With r2SCAN meta-GGA, we obtain for ordered In0.4Ga0.6Sb in Cm a lattice parameter a of 7.720 Å, a b-axis length of 4.457 Å and a unit cell dimension c of 18.43 Å.
Calculations on SnGe in P21/m with DFT (PBE) yield a lattice parameter a of 7.628 Å, a b-axis length of 4.398 Å, a unit cell dimension c of 10.75 Å, a crystallographic density Dx of 5.287 g/cm^3, a mean nearest-neighbour distance of 2.627 Å and a β (conventional cell) of 90.11 deg.